Crystal; Case; Method; Remark; Length of the shortest aluminum–oxygen bond [Å]; max. Al-O bond distance [Å]; Length of the Al-C bond to the adsorbed species [Å]
clean α-Al₂O₃(0001); "surface Al atom (bonded to 3 O, and to C of the adsorbate; 0.2 Å above the adsorbate-free surface's top heavy atom) beside intact adsorbed GaEt3, coverage = 0.73/nm2"; r2SCAN+rVV10; at best metastable, as a reacted form is lower; 1.69; 1.72; 2.35